Calculated properties

- Hf2CS MAX phase: revTPSS formation energy -1.5 eV per atom
- lanthanum tantalate (LaTaO4) [C2/c, #15]: SevenNet-l3i5 (machine-learned potential) formation energy -3.3 eV per atom
- LaNa2Ba [P4/mmm, #123]: PET-OMAD-S (machine-learned potential) formation energy 0.2 eV per atom
- Sn2In3GeSb3 [R3, #146]: vdW-DF3-opt1 formation energy 0.0 eV per atom
- InPdSc [Cmcm, #63]: SCAN (remark: doubtful: it includes the strain energy of another functional's geometry) formation energy -0.8 eV per atom
- GaZnTiHf [I-4m2, #119]: DFT-LDA formation energy -0.4 eV per atom
- tellurium dioxide (TeO2) [P42/mbc, #135]: rVV10 formation energy -1.1 eV per atom; vs measured: TeO2 (P41212): formation enthalpy -77.58 kcal/mol (291 K)
- SnMn2YSi [Cmcm, #63]: AM05 (remark: doubtful: it includes the strain energy of another functional's geometry) formation energy -0.3 eV per atom
- GaSbO3 [R3m]: DFT (PBEsol) formation energy -1.5 eV per atom
- CdNaPS4 [I-4, #82]: MACE-MPA-0 (machine-learned potential) formation energy -0.6 eV per atom
- sodium tetraiodoaluminate (NaAlI4) [I-4, #82]: r2SCAN+D3(BJ) (remark: doubtful: it relaxed to a cell whose proportions differ from the given one's by over 8%) formation energy -1.2 eV per atom
- V2W3CN4 [P3m1]: PET-OMat-S (machine-learned potential) formation energy -0.7 eV per atom
- AuCsTeSe2 [C2/c, #15]: DFT (PBEsol) formation energy -0.5 eV per atom
- NiWZr2 [P4/mmm, #123]: DFT (PBEsol) formation energy -0.1 eV per atom
- Ga2Mo3HfC2 [P3m1, #156]: r2SCAN meta-GGA formation energy -0.3 eV per atom
- GaRh2BaAs [I4mm, #107]: MS-PBEl (remark: doubtful: it includes the strain energy of another functional's geometry) formation energy -0.8 eV per atom